Formula, Method, Calculated energy gap [eV]
melilite-type Sr₂MgGe₂O₇, r²SCAN, 4.33